Calculated properties

Hf2Ni (space group I4/mcm), (211) surface, no spin by r²SCAN -> work function 4.1 eV
NiHfSi(0 1 3) (space group Pnma), spin polarisation off by r²SCAN -> work function 4.2 eV